{"formula": "amorphous SiO2 with 4.1 OH per nm²", "case": "band of the O-H stretch of hydrogen-bonded OH bonded to Hf (one mode per cell) at the reacting site before the step O-H* + O-Hf(OH)3* → (O)2Hf(OH)2* + H2O (earlier: HfCl4 binds at O-H and loses Cl as HCl, then H2O replaces the grafted group's Cl with OH, releasing HCl (three times)), 1.5 nm² cell", "xc": "rev-vdW-DF2", "remark": "one small patch, and a learned potential made the glass", "average length of the stretching bonds [Å]": 0.974}